Task: estimate the HSE result for N on O's site next to Ta on Hf's site in HfZrO4 (Pc) (polar orthorhombic phase, Hf and Zr in alternate (001) planes, charge -1, spin 1/2, on the O site with 2 Hf and 2 Zr at a mean 2.19 Å, about C1 symmetry, nucleus: Zr with 6 O at 2.07 to 2.28 Å and 1 N at 2.09 Å, 3.42 Å from the atom with the most spin).
Answer: spin density integrated over the atom's Voronoi cell 0.012 electrons, s-projected spin magnetization within the atom's PAW sphere 0.003 electrons and d-projected spin magnetization within the atom's PAW sphere 0.010 electrons

Task: estimate the HSE result for the chlorine-fluorine pair (ClO–FO) in alpha-aluminum(III) oxide (R-3c, no. 167) (charge +1, spin 1/2, about C1 symmetry, nucleus: F with 2 Al at 1.77 to 1.81 Å, part of the defect, 2.51 Å from the atom with the most spin) (remark: this charge is never the stable one).
Answer: spin density integrated over the atom's Voronoi cell 0.148 electrons, s-projected spin magnetization within the atom's PAW sphere 0.014 electrons and Np↑ − Np↓ in the atom's PAW sphere 0.041 electrons

Q: What does PBEsol on HSE06 geometries give for the zinc-lithium pair (Zn_{Si}–Li_{i}) in diamond cubic elemental silicon (charge 0, spin 1/2, about C1 symmetry, nucleus: Si with 4 Si at 2.36 to 2.37 Å, 5.91 Å from the atom with the most spin) (remark: probably depends on the cell's size)?
A: The spin density integrated over the atom's Voronoi cell is 0.026 electrons.

Q: What does PBEsol on HSE06 geometries give for the niobium-fluorine pair (Nb_{Hf}–F_{i}) in monoclinic hafnium(IV) oxide (charge +1, spin 1/2, about C1 symmetry, nucleus: Hf with 7 O at 2.05 to 2.26 Å, 3.01 Å from the atom with the most spin)?
A: The spin density integrated over the atom's Voronoi cell is -0.005 electrons.

Q: What does r2SCAN on HSE06 geometries give for the boron-chlorine pair (BC–ClC) in 4H-carborundum (4H polytype, charge -1, spin 1/2, on the hexagonal site of C and the quasi-cubic site of C, about C1 symmetry, nucleus: C with 4 Si at 1.83 to 1.90 Å, 1.83 Å from the atom with the most spin)?
A: The spin density integrated over the atom's Voronoi cell is 0.033 electrons.

Q: What does DD-PBE0 on HSE06 geometries give for the iron-tin pair (FeGa–SnGa) in hexagonal gallium mononitride (charge +1, spin 5/2, about Cs symmetry, nucleus: Fe with 4 N at 1.95 to 1.99 Å, part of the defect and with the most spin)?
A: The spin density integrated over the atom's Voronoi cell is 4.064 electrons.

Q: What does r2SCAN on HSE06 geometries give for zirconium-site platinum (PtZr) in monoclinic zirconium(IV) oxide (P2_1/c, no. 14) (charge -3, spin 1/2, about C1 symmetry, nucleus: Zr with 7 O at 2.08 to 2.31 Å and 1 Pt at 2.79 Å, 2.79 Å from the atom with the most spin) (remark: this charge is never the stable one)?
A: The spin density integrated over the atom's Voronoi cell is 0.006 electrons.

Q: What does PBEsol on HSE06 geometries give for Zn on Ga's site next to a vacancy of As in zinc-blende GaAs (F-43m) (charge +1, spin 1/2, about Cs symmetry, nucleus: Ga with 3 As at 2.40 to 2.41 Å, 4.24 Å from the atom with the most spin, mean of 2 alike) (remark: this charge is never the stable one)?
A: The spin density integrated over the atom's Voronoi cell is 0.104 electrons.

Q: What does r2SCAN on HSE06 geometries give for the fluorine-nitrogen pair (FO–NO) in tetragonal HfSiO4 (hafnium(IV) silicate) (I4_1/amd, no. 141) (charge +1, spin 1/2, about Cs symmetry, nucleus: O with 1 Si at 1.63 Å and 2 Hf at 2.11 to 2.29 Å, 2.76 Å from the atom with the most spin, mean of 2 alike)?
A: The spin density integrated over the atom's Voronoi cell is 0.029 electrons.

Task: estimate the HSE result for a substitutional iron dopant (FeGe) in diamond-cubic germanium (Fd-3m, no. 227) (at the measured lattice, charge -2, spin 2, about D2d symmetry, nucleus: Ge with 4 Ge at 2.43 to 2.45 Å, 6.17 Å from the atom with the most spin, mean of 4 alike).
Answer: spin density integrated over the atom's Voronoi cell 0.007 electrons, s-projected spin magnetization within the atom's PAW sphere 0.002 electrons and Np↑ − Np↓ in the atom's PAW sphere 0.002 electrons

Q: What does r2SCAN on HSE06 geometries give for the carbon-hafnium pair (CSi–HfSi) in beta-trisilicon tetranitride (charge -3, spin 1/2, about C1 symmetry, nucleus: Si with 4 N at 1.69 to 1.75 Å, 4.06 Å from the atom with the most spin)?
A: The spin density integrated over the atom's Voronoi cell is 0.008 electrons.